Calculated properties

LDA predicts that Fe₃Pt₅ (C2/c, #15) has a D(E) averaged from about 0.4 eV below to about 0.4 eV above EF of 0.880 states/eV per atom, an electron spin polarization in an energy window around EF of -41.00 % and a maximum site-projected spin moment of 3.048 μB. HISS gives Ir₂₉PtAl₆ (Cmmm, #65) a D(E) averaged from about 0.4 eV below to about 0.4 eV above EF of 0.556 states/eV per atom. LDA predicts that a neutral Cu vacancy in Ti2Ni3Cu (P-3m1) (36-atom cell) has a D(E) averaged from about 0.4 eV below to about 0.4 eV above EF of 0.897 states/eV per atom. rVV10 gives PbSnS₂ (P3m1, #156) a D(E) averaged from about 0.4 eV below to about 0.4 eV above EF of 0.047 states/eV per atom. r2SCAN predicts that Mg₄Ag₂Au₄InHg (P2/m, #10) has a D(E) averaged from about 0.4 eV below to about 0.4 eV above EF of 0.244 states/eV per atom and an enthalpy of mixing ΔH_mix from the P2/m end members Mg₄Ag₆InHg and Mg₄Au₆InHg of -41.21 meV per atom. r²SCAN+rVV10+SOC gives Ta3PbS6 (P63/mcm) a D(E) averaged from about 0.4 eV below to about 0.4 eV above EF of 0.295 states/eV per atom. HSE06 gives niobium substituting for tantalum in Ta₄CuTe₄Se₄ (I4̄m2, #119) (site fraction 1/8) a D(E) averaged from about 0.4 eV below to about 0.4 eV above EF of 0.528 states/eV per atom. MS-PBEl gives La₂Ag₃Cu₂ (C2/m, #12) a D(E) averaged from about 0.4 eV below to about 0.4 eV above EF of 0.598 states/eV per atom. HSE12 gives Rb substituting for Ba in BaIn4Ga3 (P4/mmm) (1 in 4) a D(E) averaged from about 0.4 eV below to about 0.4 eV above EF of 0.250 states/eV per atom. HSE06 gives Mn2Fe4CoPd5 (Pmm2) (remark: not the ground state) a D(E) averaged from about 0.4 eV below to about 0.4 eV above EF of 0.346 states/eV per atom, an electron spin polarization in an energy window around EF of -43.78 % and a maximum site-projected spin moment of 4.283 μB. r2SCAN predicts that the neutral silicon vacancy in TaRuSi (Pnma, #62) (simulation box of 24 atoms) has a D(E) averaged from about 0.4 eV below to about 0.4 eV above EF of 0.592 states/eV per atom. LDA gives cadmium substituting for tin (site 1 of 2) in Ni₈AgCu₄Sn₃ (Pmmm, #47) (site fraction 1/6) a D(E) averaged from about 0.4 eV below to about 0.4 eV above EF of 0.524 states/eV per atom. LDA gives CaScHf₂N₄ (Imma, #74) a D(E) averaged from about 0.4 eV below to about 0.4 eV above EF of 0.162 states/eV per atom. HSE12s predicts that a neutral native nickel interstitial in Ni₃Ga₇ (Im3̄m, #229) (simulation box of 40 atoms) has a D(E) averaged from about 0.4 eV below to about 0.4 eV above EF of 0.203 states/eV per atom. PBEsol predicts that niobium substituting for vanadium in TiV₂Si₆ (C222, #21) (site fraction 1/8) has a D(E) averaged from about 0.4 eV below to about 0.4 eV above EF of 0.369 states/eV per atom. r²SCAN+rVV10 predicts that a neutral nickel-on-gallium antisite defect (4-fold site) in SrPtNiGa₂ (P4/nmm, #129) (simulation box of 30 atoms) has a D(E) averaged from about 0.4 eV below to about 0.4 eV above EF of 0.522 states/eV per atom. r²SCAN+D3(BJ) gives a neutral native palladium interstitial in BaPdSn₃ (I4mm, #107) (simulation box of 25 atoms) a D(E) averaged from about 0.4 eV below to about 0.4 eV above EF of 0.315 states/eV per atom. HISS predicts that vanadium substituting for titanium in Ti₄As₃ (I4̄3d, #220) (site fraction 1/16) (remark: doubtful: the cell isn't fully relaxed) has a D(E) averaged from about 0.4 eV below to about 0.4 eV above EF of 0.512 states/eV per atom. MS0 predicts that MgScZnIn (F4̄3m, #216) has a D(E) averaged from about 0.4 eV below to about 0.4 eV above EF of 0.390 states/eV per atom. r2SCAN gives PtCu3 (Pm-3m) a D(E) averaged from about 0.4 eV below to about 0.4 eV above EF of 0.469 states/eV per atom. r2SCAN gives bismuth substituting for molybdenum in molybdenum mononitride (MoN) (P3m1, #156) (site fraction 1/18) a D(E) averaged from about 0.4 eV below to about 0.4 eV above EF of 0.527 states/eV per atom. HSE06 predicts that a neutral yttrium-on-gallium antisite defect in YCu₂Ga₂ (I4/mmm, #139) (simulation box of 25 atoms) has a D(E) averaged from about 0.4 eV below to about 0.4 eV above EF of 0.400 states/eV per atom. PBEsol gives the neutral hydrogen interstitial in tetragonal germanium monophosphide (I4mm, #107) (simulation box of 32 atoms) a D(E) averaged from about 0.4 eV below to about 0.4 eV above EF of 0.252 states/eV per atom. r2SCAN predicts that Cr substituting for Mn in MnPtNi2N (P4/mmm) (1 in 8) has a D(E) averaged from about 0.4 eV below to about 0.4 eV above EF of 0.754 states/eV per atom, an electron spin polarization in an energy window around EF of -17.21 % and a maximum site-projected spin moment of 3.338 μB.